Simulation summary

Sn-for-W substitution in a freestanding 2H-phase WSe$_2$ monolayer was studied in HSE06 (remark: not checked against measurements), where its formation energy when neutral (from α-Sn and bcc W) equals 4.57 eV.
the gas-phase dissociative electron attachment e⁻ + CH2FCF2 → CH2FCF + F⁻ (parent molecule: 1,1,2-trifluoroethyl radical) was studied in ωB97M-V//ωB97X-D3(BJ) (remark: not checked against measurements), where its thermochemical threshold energy at 0 K equals 1.19 eV.
Within r2SCAN, Al-terminated NiAl(210) surface, CsCl structure type, atomically flat and clean (1×1 surface unit cell) is found to have a relaxation of the top interlayer spacing (negative if it contracts) of 9.9 %.
Within a mean-field microkinetic model on r2SCAN+rVV10//rev-vdW-DF2 (worse than guessing on published processes), Rh growth on the Rh(111) surface by thermal ALD with Rh(EtCp)(COD)/O$_3$/H$_2$ cycles (doses: 10 Pa for 2 s then 100 Pa for 10 s then 100 Pa for 10 s, with 5 s purges, cod: 1,5-cyclooctadiene) (remark: this model missed its lab check; the model has no sink for the precursor's carbon, so any that stays limits growth; the slab's lower magnetic state isn't used; near this end, the cycles swing, perhaps falsely, and their mean is taken) is found to have a lowest temperature of the ALD window (scanned from 50 to 400 °C) of 150 °C.
Within r2SCAN+rVV10 on rev-vdW-DF2 geometries, an ordered monolayer of the phosphonic acid C11H23O3P (R-PO(OH)2 → RPO3H* + H*, R = undec-10-enyl, H* on a surface anion) on Al$_2$O$_3$(0001) (α phase, clean surface) (3.41 molecules/nm², 2 per cell) (remark: this kind of calculation missed its lab check; such changes were mostly too negative; protons moved, so the layer isn't quite the equation's product; includes a rearrangement of the surface) is found to have a change in work function on coating (the step in the vacuum level, with no band bending) of 0.77 eV.
Within HSE06 on r2SCAN geometries, an H atom (neighbours Zn at 1.66 Å (which has 3 O), Zn at 1.77 Å (2 O), In at 2.31 Å (4 O); nearest O at 2.69 and 2.71 Å) at an O vacancy holding one H (charge -1; as H on metal; the missing O was bonded to 2 In and 2 Zn; nearest metals Zn at 1.5 Å, Zn at 2.1 Å, In at 2.5 Å, In at 2.5 Å and In at 2.9 Å) in amorphous In-Ga-Zn oxide (In:Ga:Zn = 2:1:1) (remark: such values missed their lab check, which had only other elements; a learned potential made the glass; it may ionize in a larger cell; metals trap two of the electrons, and in HSE06 such forms are almost never as stable as charge +1; includes a lasting rearrangement of the glass) is found to have a quadrupole coupling C_Q of ²H of 0.048 MHz and a field-gradient asymmetry η of 0.81.
Within LAK on r2SCAN geometries, a Ga atom (neighbours O at 1.85, 1.91, 1.93 and 2.06 Å; H at 1.63 Å; nearest metal Ga at 2.92 Å; 1.63 Å from the defect) at an O vacancy holding two H (charge +2; as one H on metal and a hydroxyl; the missing O was bonded to 3 Ga; nearest metals Ga at 1.8 Å, Ga at 1.9 Å, Ga at 2.2 Å, Ga at 2.8 Å and Ga at 2.9 Å) in Ga$_2$O$_3$ with an amorphous structure (remark: such values missed their lab check; a learned potential made the glass) is found to have a quadrupole coupling C_Q of ⁷¹Ga of -11.6 MHz and a field-gradient asymmetry η of 0.44.
Within PBEsol, interstitial oxygen atom at the 1/2⟨111⟩ screw dislocation in tungsten in Im$\bar{3}$m, cubic (Burgers vector b = 1/2⟨111⟩, ξ = ⟨111⟩, linear defect density of 1 per 8.2 Å) is found to have a distance from O to its nearest atom (in the bulk) of 1.94 Å and a Löwdin charge of O (in the bulk) of -0.46 e.
An O atom (bonded to 2 Ga and 1 Zn; 3.37 Å from the defect) at an O vacancy holding one H (charge +1; as H on metal; the missing O was bonded to 1 In and 2 Ga; nearest metals Ga at 1.9 Å, In at 2.0 Å, Ga at 2.9 Å, In at 3.1 Å and Zn at 3.3 Å) in amorphous oxide with a metal composition of In:Ga:Zn = 1:2:1 was studied in LAK on r2SCAN geometries (remark: such values missed their lab check; a learned potential made the glass; includes a lasting rearrangement of the glass), where its quadrupole coupling C_Q of ¹⁷O equals 5.01 MHz.
A surface Hf atom (bonded to 4 O, and to N of the adsorbate; 0.8 Å below the adsorbate-free surface's top heavy atom) beside intact adsorbed pyridine on bare monoclinic HfO2(001) (coverage 0.95 per nm²) was studied in r2SCAN ΔSCF on r2SCAN+rVV10 geometries (remark: its lab check passed, but had no case like this; the surface is metastable, as it has a lower form; a bond of the surface opens; less sure for a transition metal in a compound), where its core-level Hf 4f7/2 binding-energy shift (relative to the substrate's own line) equals 0.07 eV, its initial-state part of the Hf 4f7/2 shift (relative to the substrate's own line) equals -0.15 eV and its final-state (screening) part of the Hf 4f7/2 shift (relative to the substrate's own line) equals 0.22 eV.
the Ti + Tl system (two neutral atoms in free space) (zero of energy at infinitely separated atoms, lowest electronic state obtained) was studied in scalar-relativistic ωB97M-V (remark: not checked against measurements), where its interaction energy (0.3 Å apart) equals 9987.6 eV, its interaction energy (0.35 Å apart) equals 6688.6 eV, its interaction energy (0.4 Å apart) equals 4585.0 eV, its interaction energy (0.45 Å apart) equals 3237.7 eV, its interaction energy (0.5 Å apart) equals 2355.9 eV and its interaction energy (0.6 Å apart) equals 1318.6 eV.
Within harmonic transition-state theory on r2SCAN+rVV10//rev-vdW-DF2, the reaction Mo((CH3)3CNH)((CH3)3CN)(NH)* + H* → Mo((CH3)3CN)(NH)* + (CH3)3CNH2* on Mo/N-terminated β-Mo2N(001) (remark: the same calculation in rev-vdW-DF2 missed its lab check on barriers) is found to have a log10 of the forward rate constant in s⁻¹ (200 °C, per site at unit coverages) of -7.4, a log10 of the forward rate constant in s⁻¹ (300 °C, per site at unit coverages) of -3.8 and a log10 of the forward rate constant in s⁻¹ (400 °C, per site at unit coverages) of -1.3.
rutile-type TiO$_2$ with 2 substitutional Al on the Ti sublattice and 1 vacancy on the O sublattice per 16-formula-unit cell (lowest arrangement found, (110) film at -1% biaxial strain, space group Fmm2) was studied in r2SCAN+rVV10 (remark: not checked against measurements; the rutile cell can't hold a distortion that may lower it; for one orientation of the dopants), where its share of O in the valence band edge equals 0.98, its share of Ti in the conduction band edge equals 0.94 and its share of O in the conduction band edge equals 0.06.
the reaction CH3C(CH2)C(CH3)CH2O* → dmbd* + O* on Ru(10-15) (dmbd: 2,3-dimethylbutadiene) was studied in RPBE//rev-vdW-DF2, where its activation barrier from the adsorbed reactant equals 0.88 eV.
Within scalar-relativistic MP2, the P + La system (two neutral atoms in free space) (zero of energy at infinitely separated atoms, lowest electronic state obtained) (remark: not checked against measurements; less sure, as one determinant describes the pair poorly) is found to have an interaction energy (1.6 Å apart) of 11.46 eV.
Within harmonic transition-state theory on r2SCAN+rVV10//rev-vdW-DF2, the reaction Mo(cyclo[CCHCHCHCH])(Cp)* → Mo(Cp)* + cyclo[CCHCHCHCH]* on Mo(321) (remark: the same calculation in rev-vdW-DF2 missed its lab check on barriers) is found to have a log10 of the forward rate constant in s⁻¹ (200 °C) of 9.0, a log10 of the forward rate constant in s⁻¹ (300 °C) of 9.7, a log10 of the forward rate constant in s⁻¹ (400 °C) of 10.2 and a log10 of the backward rate constant in s⁻¹ (300 °C, per site at unit coverages) of 7.5.
The reaction O-H* + ZnEt2 → O-ZnEt* + C2H6 (first ligand exchange) on amorphous InGaZnO$_4$ with 6.9×10¹⁴ OH/cm² (cell cross-section 1.16 nm² parallel to the surface) was studied in r2SCAN+rVV10 (remark: not checked against measurements; one patch of a glass that a learned potential made), where its adsorption energy before reaction (negative if bound) equals -1.31 eV, its reaction energy (from the separated reactants to the separated products) equals -1.50 eV, its reaction energy (from the separated reactants to the separated products, at the best site found) equals -1.71 eV, its reaction energy (from the separated reactants to the adsorbed products, before desorption) equals -1.88 eV and its desorption energy of the gaseous product equals 0.38 eV.
acetic acid adsorbed on amorphous Si2N2O with 1.7 NH2, 3.4 OH and 3.4 NH per nm² (coverage 0.85 × 10¹⁴ cm⁻², molecular state) was studied in rev-vdW-DF2//r2SCAN+rVV10 (remark: not checked against measurements; one small patch, and a learned potential made the glass; the surface is metastable, as it has a lower form), where its adsorption energy (negative if bound) equals -0.97 eV.
the gas-phase dissociation Ir(EtCp)(CO)2 → Ir(EtCp)(CO) + CO was studied in ωB97M-V//ωB97X-D3(BJ) (remark: not checked against measurements; a ground state's spin is unsure), where its bond dissociation energy at 0 K equals 2.81 eV.
Within PBEsol, w-AlN:Y with Y at 8.33% of cation sites, filling adjacent (0001) cation layers successively (no applied stress or strain, Al$_{44}$Y$_4$N$_{48}$ cell, mono-domain) (remark: not checked against measurements) is found to have a piezoelectric constant e33 of 1.63 C/m², a piezoelectric constant e31 of -0.60 C/m², a piezoelectric constant e15 of -0.42 C/m² and a piezoelectric constant e31,f of a clamped film of -1.21 C/m².
Within r2SCAN, diffusion of the P$_{\mathrm{N}}$-v$_{\mathrm{N}}$ complex in c-boron nitride (path: the lowest for long-range travel, charge +1) (remark: not checked against measurements) is found to have a lowest principal value of the saddle's elastic dipole less the ground state's orientation average (positive if it expands the crystal) of -10.3 eV, a middle principal value of the saddle's elastic dipole less the ground state's orientation average (positive if it expands the crystal) of 0.6 eV and a highest principal value of the saddle's elastic dipole less the ground state's orientation average (positive if it expands the crystal) of 37.1 eV.
the reaction Co(iPr-dad)2(g) + 3/2 Al(CH3)2Cl(g) → CoAl(s) + 1/2 AlCl3(g) + 23/6 CH3CHCH2(g) + 4 HCN(g) + 7/2 CH4(g) (iPr-dad: 1,4-diisopropyl-1,4-diazabutadiene) was studied in ωB97M(2) with measured sublimation enthalpies and rev-vdW-DF2's formation energy of the solid (remark: the same calculation in ωB97M-V missed its lab check), where its reaction enthalpy at 298 K equals 3.53 eV.
Within PBEsol on rescaled r2SCAN geometries, a freestanding 0.62-nm-thick (111)-oriented thin film of copper in Fm$\bar{3}$m, cubic (3 atomic layers thick, top surface covered by an ordered nitrogen overlayer at 9 atoms nm⁻², T = 300 K, current ∥ [1$\bar{2}$1]) (remark: not checked against measurements) is found to have a ballistic conductance per width (Fermi level shifted by -0.2 eV) of 6.49 G₀/nm, a ballistic conductance per width (Fermi level shifted by -0.1 eV) of 6.66 G₀/nm, a ballistic conductance per width (Fermi level shifted by +0.1 eV) of 5.54 G₀/nm and a ballistic conductance per width (Fermi level shifted by +0.2 eV) of 4.18 G₀/nm.
Within PBEsol, aluminum- and cerium-doped Pca2_1 ZrO$_2$ with the two dopants on 6.25% and 3.12% of the cation sites respectively and 1.56% of the O sites vacant for charge compensation (fully relaxed Zr$_{29}$Al$_2$CeO$_{63}$ supercell, one special quasi-random structure) is found to have a mean static permittivity (at fixed strain) of 28.2, a static permittivity along the long axis a (at fixed strain) of 22.8, a static permittivity along b (at fixed strain) of 29.5 and a static permittivity along the polar axis c (at fixed strain) of 32.2.
Within r2SCAN-D4//rev-vdW-DF2, the solid-to-gas transition of ZnCl$_2$ (framework structure, space group P21/c, 12 formula units per primitive cell) (remark: the same calculation in rev-vdW-DF2 missed its lab check on differences between like compounds) is found to have a static sublimation energy (no vibrations) of 148.1 kJ/mol, a sublimation enthalpy at 298 K of 144.6 kJ/mol and a D4 dispersion part of the static sublimation energy of 21.6 kJ/mol.
the reactant complex of the gas-phase oxygen transfer Ir(acac)(CO) + N2O → IrO(acac)(CO) + N2 (singlet; acac: acetylacetonate) was studied in PW6B95-D3(BJ)//ωB97X-D3(BJ) (remark: not checked against measurements; strong spin-orbit coupling is left out), where its enthalpy at 298 K relative to the separated reactants equals -89.8 kJ/mol.
the gas-phase dissociative ionization e⁻ + P(OEt)2 → P(OEt)⁺ + OEt + 2 e⁻ was studied in B2GP-PLYP-D3(BJ)//ωB97X-D3(BJ) (remark: not checked against measurements; a structure keeps a stray imaginary mode), where its thermochemical threshold energy at 0 K equals 11.22 eV.
Within rev-vdW-DF2//r2SCAN+rVV10, the reaction B2H6 → B2H5* + H* on clean Si$_{0.5}$Ge$_{0.5}$(100)-p(2×2) with buckled dimers (cell footprint 1.22 nm²) (remark: r2SCAN+rVV10 missed its lab check on barriers; a lower path may exist; one random arrangement of the alloy; other bonds change too) is found to have an activation barrier (from the adsorbed state) of 0.20 eV and a transition-state energy (relative to the separated reactants) of -0.15 eV.
Within r2SCAN with HSE06 band edges, a Ru atom occupying a Nb lattice site (Ru$_{\mathrm{Nb}}$) in ferroelectric LN (optimal growth conditions for doping, Ru at -1.39 eV and Nb at -7.72 eV on a chemical-potential scale where the pure elements are 0) (remark: not checked against measurements) is found to have a formation energy with Fermi level at valence band top (charge -3) of 11.24 eV and a formation energy with Fermi level in mid gap of 0.61 eV.
the gas-phase dissociation In(dmae) → In + dmae (dmae: 2-dimethylaminoethoxo) was studied in B2GP-PLYP-D3(BJ)//ωB97X-D3(BJ) (remark: not checked against measurements), where its bond dissociation energy at 0 K equals 4.02 eV.
Within PBEsol ΔSCF on r2SCAN+rVV10 geometries, a surface N atom (bonded to 5 Ti, and to Zr of the adsorbate; 0.2 Å above the adsorbate-free surface's top heavy atom) beside intact adsorbed ZrCp(NMe2)3 on pristine TiN (100) facet (adsorption density 0.86 nm⁻²) (remark: its lab check passed, but had no case like this) is found to have a core-level N 1s binding energy (from the Fermi level, calibrated to one measured line) of 397.52 eV and a core-level N 1s binding-energy shift (relative to the substrate's own line) of 0.09 eV.
Within HSE06 ΔSCF on r2SCAN geometries, N on O's site next to a vacancy of O in MgO in Fm-3m (charge +1, atom: O with 6 Mg at 2.07 to 2.19 Å, 2.9 Å from the defect) (remark: such values missed their lab check) is found to have a core-level O 1s binding-energy shift (relative to the perfect crystal) of 0.56 eV.